Calculated properties

DD-PBE0 on HSE06 geometries predicts that a defect pair of a substitutional chlorine impurity at the carbon site and a silicon vacancy defect (Cl$_{C}$–Vac$_{Si}$) in 4H-SiC (P6$_{3}$mc, #186) (4H phase, S = 3/2 center at the Si h site and C k site, net charge +2 e, local symmetry close to Cs) (remark: a state with opposed spins is lower; the ground state is unsure) has a total carbon spin population of 2.75 electrons, a total chlorine spin population of 0.06 electrons and a total silicon spin population of 0.18 electrons.
PW6B95-D3(BJ)//ωB97X-D3(BJ) predicts that the reaction GaF$_{3}$(g) + SiH$_{3}$N(CH$_{3}$)$_{2}$(g) → Ga(N(CH$_{3}$)$_{2}$)F$_{2}$(g) + SiH$_{3}$F(g) (ligand exchange) (remark: not checked against measurements) has a ΔH$_{r}$(T = 298 K) of -57.4 kJ/mol.